## the reaction AlCpI* → AlI* + (Cp)* on Al/Sc-terminated Al3Sc(111)
RPBE//rev-vdW-DF2 results
remark: this method puts whole depositions too far uphill
reaction energy at infinite separation of the adsorbed species: -0.55 eV

## fluorite-type LuH<sub>2</sub>
RPBE + Boltzmann transport with electron-phonon scattering results
remark: the same calculation in r2SCAN missed its lab check
intrinsic (phonon-limited) resistivity ρ at 295 K: 13.3 μΩ·cm
λ<sub>mfp</sub> at 295 K, from ρλ/ρ<sub>e</sub>-ph: 10.8 nm